MS-PBEl gives tetragonal WFePt<sub>2</sub> in P4/mmm, No. 123 an electronic density of states near the Fermi level (within about 0.2 eV) of 0.493 states/eV per atom, an average Fermi velocity of 5.165 10⁵ m/s, a spin polarisation in the vicinity of the Fermi level of -30.00 % and a largest local magnetic moment (spin contribution) of 3.158 μB.
DFT-PBEsol gives the (101) surface of MoPt3Cu2 in P4/mmm (5.3 Å film) a surface formation energy of 2.19 J/m^2.
r²SCAN+rVV10 predicts that Ga substituting for Zn (site 1 of 3) in Hg2Zn3Se5 in Cm (1 in 9) (remark: doubtful) has a substitution energy of 1.09 eV.
r²SCAN+rVV10 predicts that a nanosheet of orthorhombic Mo<sub>2</sub>STe<sub>3</sub> in Pmn2<sub>1</sub>, No. 31 (1 monolayer) has a mean distance to the closest neighbouring atom of 2.564 Å, a thickness t measured between outermost atomic centres of 3.739 Å, an a-axis lattice constant of 3.444 Å and a cell parameter along the b axis of 5.952 Å.
DFT (r2SCAN) predicts that a neutral Bi vacancy (site 1 of 3) in Bi5S7 in C2/m (36-atom cell) has an electronic density of states near the Fermi level (within about 0.4 eV) of 0.005 states/eV per atom.
EV93 gives a neutral Nb-site vacancy (10-fold site) in tetragonal Nb<sub>4</sub>Sn<sub>3</sub> in I4/mmm, No. 139 (supercell of 35 atoms) an electronic density of states near the Fermi level (within about 0.4 eV) of 0.594 states/eV per atom.
DFT (r2SCAN) predicts that a (100)-oriented surface of tetragonal FePt<sub>4</sub>Ni<sub>3</sub> in I4/mmm, No. 139 (7.6 Å thin film) has an electronic density of states near the Fermi level (within about 0.2 eV) of 0.896 states/eV per atom, a spin polarisation in the vicinity of the Fermi level of -55.09 % and a largest local magnetic moment (spin contribution) of 3.544 μB.
DFT-PBEsol predicts that tetragonal Fe<sub>3</sub>Pt<sub>2</sub>Ni in P4/mmm, No. 123 has a bulk modulus K of 226 GPa.
DFT-PBEsol gives a (100)-oriented film of FeCo<sub>2</sub>Pt (film thickness ~7 Å) an a-axis lattice constant of 3.621 Å, a cell parameter along the b axis of 7.282 Å, a mean distance to the closest neighbouring atom of 2.458 Å and a thickness t measured between outermost atomic centres of 5.518 Å.
hybrid DFT (HSE06) predicts that a (110)-oriented surface of monoclinic Nb<sub>2</sub>W<sub>6</sub>Mo<sub>3</sub> in C2/m, No. 12 (4.4 Å thin film) has a calculated band gap E<sub>g</sub> of 0.00 eV.
hybrid DFT (HSE06) gives monoclinic Bi<sub>2</sub>Si<sub>2</sub>O<sub>7</sub> in C2/m, No. 12 a volume per atom of 13.9 Å³ per atom.
r²SCAN+SOC predicts that ZrRh3Ge2 in P63/mmc has an electronic density of states near the Fermi level (within about 0.4 eV) of 0.321 states/eV per atom.
DFT (r2SCAN) gives the (11-20) surface of Pd2Cu7 in P-31m (4.5 Å film) a mean distance to the closest neighbouring atom of 2.450 Å, a slab thickness between the outermost nuclei of 3.460 Å and a min. internuclear distance of 2.405 Å.
hybrid DFT (HSE06) predicts that a neutral O vacancy (site 2 of 3) in Sr2HfSnO6 in P21/c (40-atom cell) has a calculated largest E<sub>g</sub> near the Fermi energy of 3.973 eV and a calculated ε(lowest unoccupied) − ε(highest occupied) of 3.973 eV.
r²SCAN+D3(BJ)-ATM gives the (110) surface of Sn5Te6 in C2/m (6.2 Å film) a work function of 4.59 eV.
DFT (r2SCAN) predicts that a (100)-oriented surface of tetragonal SrMg<sub>2</sub>PtGa in I4mm, No. 107 (4.4 Å thin film) has a mean distance to the closest neighbouring atom of 2.606 Å, a slab thickness between the outermost nuclei of 3.094 Å and a min. internuclear distance of 2.414 Å.